When Co₂SiTa (Fm3̄m, cubic) is calculated with r²SCAN, the formation energy per atom is -0.36 eV per atom.
We ran r2SCAN+rVV10 on the (0001) surface of Na3LiBe4Sb4 (P-3m1) (another cut) (remark: may be polar) and found that its surface energy per unit area is 0.77 J/m².
When the (0001) surface of Ta2Nb2C3As2 (P-3m1) is calculated with r²SCAN (remark: on (0001), next to As), the ΔE‡_diss from H₂O(g) (r²SCAN) is 1.49 eV, the activation barrier Ea for H₂O(ads) dissociation calculated with the r2SCAN functional is 1.68 eV, the TS energy for H₂O bond scission calculated with the r2SCAN meta-GGA is 1.49 eV and the final-state energy for H₂O dissociation onto adjacent sites (r2SCAN) is 1.36 eV.
When Ni₄O₁₁Re₂(0001) (P321, trigonal) is calculated with r2SCAN+U+rVV10, the semi-local DFT ionization potential (IP) is 6.72 eV and the χ (semilocal DFT) is 4.98 eV.